Simulation summary

At the PET-OMat-S (machine-learned potential) level, Pt2PdTiSi4 (space group No. 6) shows a G_H of 49.58 GPa and a VRH Young's modulus of 133.7 GPa. According to PET-MAD-S 1.6 (machine-learned potential), ZrPtGe (space group No. 216) has a G_H of 52.77 GPa, a VRH Young's modulus of 140.9 GPa, a C11 of 193.5 GPa, a C12 of 117.3 GPa, a C44 of 65.64 GPa and a Hill-averaged Poisson ratio of 0.335. At the PBEsol level, NaSbSe2 (space group No. 166) shows a G_H of 23.12 GPa, a VRH Young's modulus of 58.05 GPa, a C11 of 81.82 GPa, a C12 of 23.56 GPa and a C13 of 24.57 GPa. At the PET-OMat-S (machine-learned potential) level, Sn4S5Se3 (space group Cm) shows a G_H of 24.26 GPa and a VRH Young's modulus of 59.00 GPa. At the r²SCAN level, Ca3VO4 (space group Pm-3m) shows a G_H of 89.26 GPa, a VRH Young's modulus of 217.9 GPa, a maximum local spin moment of 2.336 μ_B, a Hill-averaged Poisson ratio of 0.221, a longitudinal wave velocity of the polycrystalline aggregate of 8.061 km s⁻¹ and a transverse wave speed c_T in a polycrystalline solid of 4.826 km s⁻¹. At the PET-OMAD-S (machine-learned potential) level, Sn4Ge9C3 (space group No. 156) shows a G_H of 36.17 GPa, a VRH Young's modulus of 93.21 GPa, a C11 of 117.6 GPa, a C12 of 46.82 GPa, a C13 of 45.08 GPa and a C33 of 156.1 GPa. At the vdW-DF-cx level, tin dioxide (space group No. 137) (remark: doubtful: the cell is unstable against strain in DFT) shows a G_H of 35.51 GPa, a VRH Young's modulus of 99.82 GPa, a C11 of 271.2 GPa, a C12 of 239.6 GPa, a C13 of 89.22 GPa and a C33 of 250.0 GPa. When SnO2 (P42/mnm) is measured, the shear modulus is 101.7 GPa and the Young's modulus is 263 GPa (298 K). According to PET-MAD-S 1.6 (machine-learned potential), Sc2AlN3 (space group I4/mmm) has a G_H of 175.3 GPa, a VRH Young's modulus of 407.5 GPa, a C11 of 444.5 GPa, a C12 of 42.38 GPa, a C13 of 109.9 GPa and a C33 of 398.4 GPa. At the MACE-MPA-0 (machine-learned potential) level, InGaS2 (space group No. 123) shows a G_H of 24.49 GPa, a VRH Young's modulus of 63.28 GPa, a C11 of 78.88 GPa, a C12 of 42.25 GPa, a C13 of 27.30 GPa and a C33 of 105.5 GPa. At the MACE-MPA-0+D3(BJ) (machine-learned potential) level, Ga2TeSe (space group No. 187) shows a G_H of 19.03 GPa, a VRH Young's modulus of 48.06 GPa, a C11 of 75.04 GPa, a C12 of 23.55 GPa, a C13 of 16.67 GPa and a C33 of 48.68 GPa. According to SevenNet-l3i5 (machine-learned potential), Ti4Co5Pt (space group No. 123) has a G_H of 37.42 GPa, a VRH Young's modulus of 104.6 GPa, a C11 of 181.4 GPa, a C12 of 155.4 GPa, a C13 of 154.7 GPa and a C33 of 269.5 GPa. At the PET-OMAD-S+D3(BJ) (machine-learned potential) level, AlOI (space group Pmmn) shows a G_H of 30.80 GPa, a VRH Young's modulus of 77.42 GPa and a Hill-averaged Poisson ratio of 0.257.